Relaxed structures from a DFT study of the reaction Si2H6(g) → SiH3* + SiH3* (dissociative adsorption; SiH3 goes to the In atom and SiH3 to the P atom) at two bonded surface atoms (bare In and bare P) on clean InP(110)

They can include metastable forms, forms that only their symmetry keeps from distorting, and reference structures, such as a clean host or a free molecule. Many lattices were held, and may come from another functional. Learned potentials proposed many of the starting structures, and made any amorphous part.

A slab (18 H, 30 In, 30 P and 2 Si atoms), relaxed in r2SCAN+rVV10 with the first 24 atoms held:
80
Lattice="12.4857 0 0 0 11.7716 0 0 0 25" pbc="T T F"
H 0 1.01 6
H 4.162 1.01 6
H 8.324 1.01 6
H 0 6.896 6
H 4.162 6.896 6
H 8.324 6.896 6
H 2.081 3.589 6.261
H 6.243 3.589 6.261
H 10.405 3.589 6.261
H 2.081 9.475 6.261
H 6.243 9.475 6.261
H 10.405 9.475 6.261
In 0 0 7.429
In 4.162 0 7.429
In 8.324 0 7.429
P 2.081 4.414 7.429
P 6.243 4.414 7.429
P 10.405 4.414 7.429
In 0 5.886 7.429
In 4.162 5.886 7.429
In 8.324 5.886 7.429
P 2.081 10.3 7.429
P 6.243 10.3 7.429
P 10.405 10.3 7.429
P 4.165 1.382 9.538
P 8.324 1.391 9.532
P 12.483 1.385 9.535
In 2.083 2.852 9.454
In 6.243 2.865 9.479
In 10.404 2.866 9.483
P 4.165 7.265 9.544
P 8.322 7.269 9.538
P 12.484 7.287 9.526
In 2.094 8.748 9.481
In 6.24 8.744 9.475
In 10.394 8.751 9.477
P 2.087 4.337 11.528
P 6.248 4.303 11.593
P 10.402 4.31 11.6
In 4.188 5.8 11.623
In 8.317 5.797 11.599
In 12.477 5.797 11.567
P 2.082 10.175 11.605
P 6.251 10.175 11.595
P 10.386 10.189 11.592
In 12.479 11.65 11.571
In 4.171 11.652 11.579
In 8.31 11.687 11.588
P 12.477 1.383 13.643
In 2.095 2.809 13.561
P 0.012 7.303 13.649
P 4.183 1.379 13.66
P 8.285 1.416 13.665
In 10.387 2.848 13.733
P 4.181 7.219 13.722
P 8.323 7.266 13.7
In 10.395 8.76 13.747
In 6.207 2.94 13.783
In 2.146 8.741 13.767
In 6.222 8.742 13.751
In 12.32 5.439 15.298
In 0.014 11.28 15.324
In 8.324 11.289 15.313
In 8.286 5.37 15.373
In 4.17 11.282 15.354
P 2.121 4.371 15.601
In 4.339 5.859 15.903
P 6.221 4.142 16.015
P 10.37 4.098 15.999
P 2.087 10.037 15.983
P 6.257 10.037 15.976
P 10.408 10.049 15.967
H 0.717 2.006 17.013
H 3.12 1.939 17.148
Si 1.935 2.841 17.214
Si 3.683 7.061 18.092
H 2.2 7.18 18.144
H 4.28 8.407 18.276
H 1.877 3.472 18.553
H 4.098 6.206 19.238

A slab (18 H, 30 In, 30 P and 2 Si atoms), relaxed in r2SCAN+rVV10 with the first 24 atoms held:
80
Lattice="12.4857 0 0 0 11.7716 0 0 0 27.5" pbc="T T F"
H 0 1.01 6
H 4.162 1.01 6
H 8.324 1.01 6
H 0 6.896 6
H 4.162 6.896 6
H 8.324 6.896 6
H 2.081 3.589 6.261
H 6.243 3.589 6.261
H 10.405 3.589 6.261
H 2.081 9.475 6.261
H 6.243 9.475 6.261
H 10.405 9.475 6.261
In 0 0 7.429
In 4.162 0 7.429
In 8.324 0 7.429
P 2.081 4.414 7.429
P 6.243 4.414 7.429
P 10.405 4.414 7.429
In 0 5.886 7.429
In 4.162 5.886 7.429
In 8.324 5.886 7.429
P 2.081 10.3 7.429
P 6.243 10.3 7.429
P 10.405 10.3 7.429
P 4.163 1.39 9.533
P 8.324 1.39 9.533
P 12.484 1.392 9.531
In 2.081 2.864 9.481
In 6.244 2.865 9.48
In 10.402 2.868 9.483
P -0.001 7.276 9.529
P 4.162 7.276 9.529
P 8.324 7.274 9.535
In 2.08 8.751 9.481
In 6.243 8.75 9.479
In 10.404 8.752 9.482
P 2.081 4.296 11.599
P 6.242 4.295 11.603
P 10.401 4.301 11.602
In 0 5.779 11.568
In 4.162 5.779 11.568
In 8.319 5.785 11.583
P 2.08 10.198 11.594
P 6.245 10.189 11.597
P 10.401 10.195 11.597
In 4.166 11.676 11.582
In 8.32 11.682 11.585
In 12.482 11.679 11.579
P 0.001 7.271 13.636
P 4.161 7.271 13.636
P 4.16 1.393 13.67
P 8.322 1.397 13.676
P 12.484 1.396 13.668
P 8.324 7.275 13.669
In 2.08 8.741 13.73
In 6.239 8.743 13.744
In 10.41 8.745 13.74
In 2.08 2.875 13.765
In 6.238 2.875 13.773
In 10.405 2.878 13.768
In 8.322 5.393 15.344
In 4.175 11.274 15.326
In 8.325 11.267 15.325
In 12.473 11.277 15.324
In 0.006 5.434 15.366
In 4.153 5.437 15.368
P 2.08 4.15 15.979
P 6.233 4.164 15.99
P 10.411 4.163 15.988
P 2.08 10.038 15.958
P 6.245 10.019 15.977
P 10.405 10.019 15.975
H 0.369 7.239 16.842
H 3.796 7.242 16.841
Si 0.911 7.421 18.23
Si 3.255 7.412 18.231
H 0.361 8.697 18.741
H 3.814 8.676 18.762
H 0.386 6.291 19.039
H 3.773 6.266 19.023

A slab (18 H, 30 In, 30 P and 2 Si atoms), relaxed in r2SCAN+rVV10 with the first 24 atoms held:
80
Lattice="12.4857 0 0 0 11.7716 0 0 0 27.5" pbc="T T F"
H 0 1.01 6
H 4.162 1.01 6
H 8.324 1.01 6
H 0 6.896 6
H 4.162 6.896 6
H 8.324 6.896 6
H 2.081 3.589 6.261
H 6.243 3.589 6.261
H 10.405 3.589 6.261
H 2.081 9.475 6.261
H 6.243 9.475 6.261
H 10.405 9.475 6.261
In 0 0 7.429
In 4.162 0 7.429
In 8.324 0 7.429
P 2.081 4.414 7.429
P 6.243 4.414 7.429
P 10.405 4.414 7.429
In 0 5.886 7.429
In 4.162 5.886 7.429
In 8.324 5.886 7.429
P 2.081 10.3 7.429
P 6.243 10.3 7.429
P 10.405 10.3 7.429
P 4.16 1.388 9.53
P 8.322 1.389 9.534
P 12.483 1.391 9.533
In 2.08 2.865 9.48
In 6.24 2.862 9.477
In 10.402 2.868 9.483
P 4.162 7.276 9.533
P 8.325 7.276 9.532
P 12.484 7.276 9.532
In 2.08 8.75 9.48
In 6.244 8.749 9.478
In 10.406 8.753 9.482
P 2.075 4.307 11.594
P 6.238 4.304 11.592
P 10.397 4.307 11.599
In 4.159 5.79 11.581
In 8.315 5.792 11.581
In 12.479 5.79 11.58
P 2.074 10.183 11.597
P 6.241 10.179 11.599
P 10.4 10.187 11.601
In 4.159 11.658 11.567
In 8.316 11.67 11.58
In 12.482 11.672 11.578
P 4.157 1.384 13.628
P 8.318 1.386 13.668
P 12.481 1.388 13.665
In 2.081 2.858 13.737
In 6.233 2.857 13.735
In 10.398 2.86 13.746
P 4.159 7.281 13.667
P 8.313 7.274 13.674
P 12.483 7.277 13.667
In 10.397 8.747 13.755
In 2.079 8.758 13.76
In 6.236 8.762 13.77
In 4.158 5.39 15.323
In 8.322 5.377 15.327
In 12.476 5.383 15.321
In 8.317 11.272 15.339
In 12.483 11.27 15.329
In 4.154 11.339 15.378
P 2.077 4.143 15.963
P 6.233 4.134 15.966
P 10.402 4.135 15.978
P 2.081 10.038 15.977
P 6.229 10.046 15.986
P 10.401 10.03 15.98
H 4.142 1.313 16.859
H 2.136 1.346 18.185
Si 3.615 1.344 18.27
H 4.154 4.464 18.733
H 4.067 0.077 18.9
H 5.995 3.044 19.449
Si 4.521 3.187 19.386
H 3.972 3.173 20.767

A slab (18 H, 30 In, 30 P and 2 Si atoms), relaxed in r2SCAN+rVV10 with the first 24 atoms held:
80
Lattice="12.4857 0 0 0 11.7716 0 0 0 27.5" pbc="T T F"
H 0 1.01 6
H 4.162 1.01 6
H 8.324 1.01 6
H 0 6.896 6
H 4.162 6.896 6
H 8.324 6.896 6
H 2.081 3.589 6.261
H 6.243 3.589 6.261
H 10.405 3.589 6.261
H 2.081 9.475 6.261
H 6.243 9.475 6.261
H 10.405 9.475 6.261
In 0 0 7.429
In 4.162 0 7.429
In 8.324 0 7.429
P 2.081 4.414 7.429
P 6.243 4.414 7.429
P 10.405 4.414 7.429
In 0 5.886 7.429
In 4.162 5.886 7.429
In 8.324 5.886 7.429
P 2.081 10.3 7.429
P 6.243 10.3 7.429
P 10.405 10.3 7.429
P 4.164 1.382 9.538
P 8.323 1.391 9.532
P 12.484 1.387 9.533
In 2.084 2.854 9.459
In 6.241 2.865 9.479
In 10.403 2.867 9.483
P -0.001 7.288 9.527
P 4.165 7.263 9.547
P 8.323 7.27 9.537
In 2.096 8.749 9.483
In 6.239 8.744 9.474
In 10.396 8.752 9.478
P 2.084 4.335 11.536
P 6.245 4.303 11.593
P 10.4 4.308 11.601
In 4.184 5.799 11.627
In 8.316 5.796 11.598
In 12.473 5.796 11.566
P 2.082 10.176 11.607
P 6.25 10.176 11.593
P 10.388 10.189 11.593
In 4.17 11.654 11.581
In 8.311 11.686 11.586
In 12.48 11.651 11.567
P 12.476 1.38 13.643
In 2.093 2.807 13.57
P 0.007 7.301 13.649
P 4.183 1.38 13.664
P 8.286 1.415 13.664
In 10.389 2.846 13.734
P 4.178 7.222 13.721
P 8.319 7.263 13.699
In 6.22 8.742 13.746
In 10.389 8.758 13.748
In 6.209 2.94 13.783
In 2.139 8.739 13.769
In 12.321 5.439 15.302
In 0.009 11.276 15.324
In 8.32 11.289 15.315
In 8.287 5.367 15.373
In 4.165 11.277 15.353
P 2.123 4.374 15.606
In 4.341 5.865 15.902
P 6.22 4.144 16.015
P 10.372 4.095 15.999
P 2.082 10.035 15.984
P 6.253 10.034 15.972
P 10.403 10.047 15.968
H 0.724 2.012 17.027
H 3.127 1.95 17.163
Si 1.942 2.85 17.225
Si 3.688 7.062 18.095
H 2.205 7.18 18.151
H 4.284 8.408 18.282
H 1.882 3.486 18.562
H 4.105 6.205 19.239
